According to SevenNet-0 (machine-learned potential), Co2ZrSi2 (I4/mmm) (-2.25% uniaxial strain along [110], other dimensions held) has a lowest optical phonon frequency at Γ (imaginary shown as negative) of 135.5 cm^-1.

At the PET-OMat-S (machine-learned potential) level, monoclinic GaAl2AsSb2 (Pm, #6) shows a lowest optical phonon frequency at Γ (imaginary shown as negative) of 45.47 cm^-1.

At the PBEsol level, tetragonal Zr4CP4 (I4/mmm, #139) (-0.75% biaxial strain in the (001) plane) shows a lowest optical phonon frequency at Γ (imaginary shown as negative) of 26.85 cm^-1.

At the SevenNet-l3i5 (machine-learned potential) level, cubic Ti3InN4 (Pm-3m, #221) shows a lowest optical phonon frequency at Γ (imaginary shown as negative) of 135.4 cm^-1.

According to SevenNet-l3i5 (machine-learned potential), hexagonal Fe2Pd (P-6m2, #187) has a lowest optical phonon frequency at Γ (imaginary shown as negative) of 48.25 cm^-1.

At the PW91 level, orthorhombic ordered Si0.5Ge0.5 (Pmma, #51) (+1.2% biaxial strain in the (100) plane) shows a lowest optical phonon frequency at Γ (imaginary shown as negative) of 101.7 cm^-1.

At the PET-OMat-S (machine-learned potential) level, CsV2P2 (I4/mmm) shows a lowest optical phonon frequency at Γ (imaginary shown as negative) of 60.38 cm^-1.

At the r2SCAN level, orthorhombic TiTaC2 (Pmmn, #59) (+1.6% uniaxial strain along [100]) shows a lowest optical phonon frequency at Γ (imaginary shown as negative) of 117.5 cm^-1.

According to PBEsol, wurtzite InP (P63mc) (+1.6% uniaxial strain along [1-100]) has a lowest optical phonon frequency at Γ (imaginary shown as negative) of 51.93 cm^-1.

According to PW91, trigonal B2AsSb (P3m1, #156) (-0.8% biaxial strain in the (0001) plane) has a lowest optical phonon frequency at Γ (imaginary shown as negative) of 107.2 cm^-1.

At the LDA level, trigonal Pb3SSe2 (P-3m1, #164) shows a lowest optical phonon frequency at Γ (imaginary shown as negative) of 40.33 cm^-1.

According to r2SCAN, tetragonal Li2MgBi (P4/mmm, #123) has a lowest optical phonon frequency at Γ (imaginary shown as negative) of 124.3 cm^-1.

According to PET-OMat-S (machine-learned potential), orthorhombic MnRuPt2Ni4 (Pmm2, #25) has a lowest optical phonon frequency at Γ (imaginary shown as negative) of 92.55 cm^-1.

According to PET-OMAD-S (machine-learned potential), CuPt-ordered GaAs0.5Sb0.5 (R3m, #160) has a lowest optical phonon frequency at Γ (imaginary shown as negative) of 51.33 cm^-1.

At the PBEsol level, trigonal Zn6S5Se (P3m1, #156) shows a lowest optical phonon frequency at Γ (imaginary shown as negative) of 38.72 cm^-1, an average high-frequency dielectric constant of 6.254 and a zero-frequency electronic refractive index (directional average) of 2.501.

According to PBE, L12-ordered PtFe3 has a lowest optical phonon frequency at Γ (imaginary shown as negative) of 127.6 cm^-1.